Computed values

Task: estimate the r2SCAN shifted to the HSE06 gap result for V₂BiCs₃O₈ in P-3m1, #164.
Answer: n_o(589 nm) 2.02 and n_c(589 nm) 2.01

Task: estimate the r2SCAN meta-GGA result for Sc₂BaO₄ in C2/c, #15.
Answer: number of electrons in occupied 5p states per Ba atom 5.9, centre of gravity of the occupied Ba 5p states with respect to the top of the valence band -10.47 eV, number of electrons in occupied 3d states per Sc atom 1.3, centre of gravity of the occupied Sc 3d states with respect to the top of the valence band -2.22 eV, number of electrons in occupied 2p states per O atom 5.1 and centre of gravity of the occupied O 2p states with respect to the top of the valence band -1.68 eV

Q: What does r2SCAN meta-GGA give for Al₃ZnFe₂ in P4/mmm, #123?
A: The plasma frequency is 3.51 eV, the rms electron group velocity at E_F is 4.04 ×10⁵ m/s, the figure of merit ρ_0λ is 17.1 ×10⁻¹⁶ Ω m², the ω_p,min is 1.74 eV, the maximum Drude plasma frequency is 4.11 eV and the ρλ along the most favorable axis is 12.6 ×10⁻¹⁶ Ω m².

Q: What does r2SCAN meta-GGA give for Ru₆ZrYB₄ in Pmmm, #47?
A: The modulus of hydrostatic compression is 250 GPa.

Q: What does r2SCAN meta-GGA give for FeNbGe₂ in P4/nmm, #129?
A: The distance between the nearest iron and germanium atoms is 2.50 angstrom, the nearest-neighbour Ge–Ge distance is 2.57 angstrom and the distance between the nearest niobium and germanium atoms is 2.71 angstrom.

Q: What does r2SCAN meta-GGA give for Al₄Ti₈C₃O in P-3m1, #164?
A: The shear modulus μ is 119 GPa, the modulus of elasticity is 282 GPa, the Poisson ratio (ν) is 0.19, the density ρ is 4.14 g/cm3, the modulus of hydrostatic compression is 151 GPa and the A^U is 0.02.

Task: estimate the r2SCAN+rVV10 result for C₁₈H₁₀FeN₆Ni in Pnnm, #58.
Answer: energy above the convex hull 340 meV atom⁻¹, cohesive energy (E_coh) 5.39 eV/atom and density ρ 1.77 g/cm3

Task: estimate the r2SCAN meta-GGA result for Pt6CuZn3 in P21/m.
Answer: average volume per atom 14.3 A^3/atom

Task: estimate the HSE06 + spin-orbit coupling result for CdHg₂TeSe₂ in Cmc2₁, #36.
Answer: electron band mass 0.05 m_0

Task: estimate the r2SCAN meta-GGA result for Pt₂HoSi₂ in P4/nmm, #129.
Answer: mean Ho Bader volume 15.5 Å³, mean Pt Bader volume 23.5 Å³ and mean Si Bader volume 11.2 Å³

Q: What does r2SCAN meta-GGA give for Zn₂MgF₆ in P-31m, #162?
A: The energy above the convex hull is 32 meV atom⁻¹, the cohesive energy (E_coh) is 4.08 eV/atom and the density ρ is 4.48 g/cm3.

Task: estimate the r2SCAN+rVV10 shifted to the HSE06 gap result for KGe₃AsP₂ in Pmc2₁, #26.
Answer: calculated E_onset − E_g 0.42 eV, photon energy at which the direct absorption coefficient reaches 10 μm⁻¹ 2.68 eV, direct optical absorption coefficient α at λ = 589 nm 1.6 per μm and ideal PCE at 0.5 μm absorber thickness (direct transitions only) 16.6 %

Task: estimate the HSE06 hybrid DFT result for Cr₃Ag₈O₁₂I₂ in P6₃/m, #176.
Answer: calculated minimum direct band gap 2.48 eV, calculated band-gap energy (incl. SOC) 2.44 eV and calculated smallest same-k valence-to-conduction gap with SOC 2.44 eV

Task: estimate the r2SCAN shifted to the HSE06 gap result for GaY₃S₆ in Cmc2₁, #36.
Answer: photon energy at which the direct absorption coefficient reaches 1 μm⁻¹ 3.34 eV, calculated E_onset − E_g 0.25 eV, photon energy at which the direct absorption coefficient reaches 10 μm⁻¹ 3.90 eV, direct optical absorption coefficient α at λ = 589 nm 0.00 per μm and ideal PCE at 0.5 μm absorber thickness (direct transitions only) 2.1 %

Q: What does r2SCAN meta-GGA give for LiRuSn4 in I4/mcm?
A: The plasma frequency is 3.64 eV, the rms electron group velocity at E_F is 5.38 ×10⁵ m/s, the figure of merit ρ_0λ is 21.1 ×10⁻¹⁶ Ω m², the ω_p,min is 2.95 eV, the maximum Drude plasma frequency is 4.72 eV and the ρλ along the most favorable axis is 13.6 ×10⁻¹⁶ Ω m².

Q: What does r2SCAN meta-GGA give for Zr5Co4Zn in P4/mmm?
A: The average volume per atom is 16.9 A^3/atom.